DFT results

Compound, Symmetry, System, Theory, Bulk modulus B0 [GPa], experiment
Ca3BeN2O, P4/mmm, -, MACE-MPA-0 (machine-learned potential), 95, -
C7H4F2Se, P21/m, -, r2SCAN+D3(BJ), 8, -
CsCdCO3F, P-6m2, -, SevenNet-0+D3(BJ) (machine-learned potential), 58, -
titanium(IV) oxide (TiO2), P42/mnm, in the unit cell of SnO2, PBEsol, 88, "unstrained TiO2 (rutile, P42/mnm): bulk modulus 209 GPa (ultrasonic)"
Y2BiS (yttrium bismuth sulfide), Fd-3m, -, PET-OMat-S (machine-learned potential), 64, -
In5AlP5Sb, P3m1, -, PBEsol, 63, -
Ca3Ag2Al intermetallic, P4/mmm, -, HISS, 35, -
ZnCu7 intermetallic, Fm-3m, -, SevenNet-0 (machine-learned potential), 139, -
ZnIn2SnAs4 (zinc indium tin arsenide), I-42m, -, SG4, 59, -
CaAu4As2 (calcium gold arsenide), R-3m, -, PET-MAD-S 1.6 (machine-learned potential), 76, -
Y3Sc3C2, C2/m, C2/m order with 61% unlike pairs, PBEsol, 64, -
MgPbSnTe3, P3m1, -, r2SCAN, 45, -